DFT results

ZrTiN$_{2}$ [#187] by r²SCAN+rVV10 (remark: doubtful: it includes the strain energy of another functional's geometry) → E$_{form}$ -1.91 eV/atom
LiTl$_{2}$NiF$_{6}$ [#225] by PBE+U → E$_{form}$ -2.30 eV/atom
TaAsO [C2/m] by MACE-MPA-0 (machine-learned potential) → E$_{form}$ -1.27 eV/atom
PtPdSi$_{2}$ [#26] by DFT-PBEsol → E$_{form}$ -0.66 eV/atom
Ca3AsF3 [Pm-3m] by DFT-r2SCAN → E$_{form}$ -2.79 eV/atom
HfTaSiGe [#47] by PET-OMAD-S (machine-learned potential) → E$_{form}$ -0.37 eV/atom
GeZnSSe [P-6m2] by rev-vdW-DF2 → E$_{form}$ -0.25 eV/atom
PdNi3Pt2Si2 [Pm] by PET-OMat-S (machine-learned potential) → E$_{form}$ -0.47 eV/atom
TaNb$_{2}$MoCo$_{8}$ [#156] by DFT-PBEsol (remark: doubtful) → E$_{form}$ -0.16 eV/atom
SrCaHfZrO$_{6}$ [#216] by DFT-PBE (remark: doubtful: it includes the strain energy of another functional's geometry) → E$_{form}$ -3.27 eV/atom
PtNiSi [#216] by LAK (remark: doubtful: it includes the strain energy of another functional's geometry) → E$_{form}$ -0.60 eV/atom
CsRbZrBr$_{3}$I$_{3}$ [#5] by PET-OMAD-S (machine-learned potential) → E$_{form}$ -1.59 eV/atom
Ga4SeTe5 [R-3m] by r²SCAN+rVV10 (remark: doubtful: it includes the strain energy of another functional's geometry) → E$_{form}$ -0.23 eV/atom
V6BC3 [Amm2] by DFT-r2SCAN → E$_{form}$ -0.57 eV/atom
RuIrSi$_{4}$ [#166] by DFT (LDA) (remark: doubtful: it includes the strain energy of another functional's geometry) → E$_{form}$ -0.39 eV/atom
HfTiNb$_{2}$N$_{4}$ [#10] by DFT-PBE → E$_{form}$ -1.39 eV/atom
Sr$_{2}$HfPbO$_{6}$ [#225] by DFT (LDA) → E$_{form}$ -2.84 eV/atom
Cd5ZnO6 [P-3m1] by r²SCAN+D4 (remark: doubtful: it includes the strain energy of another functional's geometry) → E$_{form}$ -1.33 eV/atom
BaCoPdAs$_{2}$ [#119] by DFT-PBEsol (remark: not the ground state) → E$_{form}$ -0.63 eV/atom
TiRh [#187] by PET-OMAD-S (machine-learned potential) → E$_{form}$ -0.51 eV/atom [experimental value: TiRh (phase not stated): formation enthalpy -143 kJ/mol (calorimetry at 1400 K, high-temperature mixing calorimetry)]
In4PAs3 [P3m1] by DFT (LDA) → E$_{form}$ -0.20 eV/atom
Ta$_{2}$ReMoP$_{4}$ [#25] by r²SCAN+rVV10 → E$_{form}$ -0.70 eV/atom
Au$_{4}$NBr [#215] by DFT-PBEsol → E$_{form}$ 0.57 eV/atom
NaAgMnF$_{6}$ [#102] by PBE+U → E$_{form}$ -2.43 eV/atom
Ir$_{3}$Ni$_{3}$GeSi$_{2}$ [#174] by DFT-PBE → E$_{form}$ -0.41 eV/atom
Rb$_{2}$PdF$_{6}$ [#225] by SevenNet-0+D3(BJ) (machine-learned potential) → E$_{form}$ -2.11 eV/atom
BaPbCl$_{6}$ [#166] by DFT-PBEsol → E$_{form}$ -1.36 eV/atom
chalcopyrite CdSnSb$_{2}$ by PBE+D3(BJ) → E$_{form}$ 0.04 eV/atom
Ca$_{3}$Pd$_{2}$Ni$_{2}$Bi$_{8}$ [#55] by DFT-PBE → E$_{form}$ -0.42 eV/atom
Ag$_{2}$CuIn [#156] by RPBE → E$_{form}$ 0.11 eV/atom
NaLi2F3 [I4/mmm] by rSCAN (remark: doubtful: it includes the strain energy of another functional's geometry) → E$_{form}$ -3.02 eV/atom
In$_{7}$GaGeSe$_{7}$ [#156] by r²SCAN+rVV10 → E$_{form}$ -0.47 eV/atom